Calculated properties

Ba$_{2}$PdCuP$_{2}$ (P$\bar{6}$m2)
functional: PET-OMat-S (machine-learned potential)
elastic constant C$_{44}$: 27.56 GPa
Poisson's ratio from the Hill-averaged bulk and shear moduli: 0.285
aggregate compressional wave velocity V$_{P}$: 4.156 km s⁻¹
isotropic aggregate V$_{S}$: 2.280 km s⁻¹
Debye temperature (elastic): 261.2 K

TiVN (P3m1)
functional: HSE06
formation energy per atom: -1.24 eV atom⁻¹